ScZr2AlN (P4/mmm) was studied in DFT-r2SCAN, where its mean Bader basin volume (Sc) equals 11.4 Å³, its mean Bader basin volume (Zr) equals 17.1 Å³, its mean Bader basin volume (Al) equals 28.6 Å³ and its mean Bader basin volume (N) equals 12.7 Å³.
trigonal Ba2AlSn2F11 (P32, no. 145) was studied in DFT-r2SCAN, where its mean Bader basin volume (Ba) equals 25.4 Å³, its mean Bader basin volume (Al) equals 3.0 Å³, its mean Bader basin volume (Sn) equals 23.2 Å³ and its mean Bader basin volume (F) equals 15.0 Å³.
K2NaRhBr6 (P21/c) was studied in r²SCAN+rVV10, where its mean Bader basin volume (K) equals 21.4 Å³, its mean Bader basin volume (Na) equals 9.3 Å³, its mean Bader basin volume (Rh) equals 14.6 Å³ and its mean Bader basin volume (Br) equals 36.4 Å³.
monoclinic Ca3In2P4 (C2/c, no. 15) was studied in DFT-r2SCAN, where its mean Bader basin volume (Ca) equals 14.8 Å³, its mean Bader basin volume (In) equals 20.5 Å³ and its mean Bader basin volume (P) equals 35.2 Å³.